1. CuCd₂GaSe₄ (I4̄2m, #121): r2SCAN r2SCAN electronic dielectric constant 8.24